{"compound": "Fe3Pt2Ni5", "space_group": "P4/mmm", "system": "Co substituting for Ni (site 2 of 3), 20% Co", "method": "GGA-PBEsol", "electronic DOS in a window of about ±0.4 eV centered on the Fermi energy [states/eV per atom]": 1.114, "spin polarization near the Fermi level [%]": -43.28, "net spin magnetisation per cell [μB]": 12.72, "maximum spin magnetic moment on a single atom [μB]": 2.738}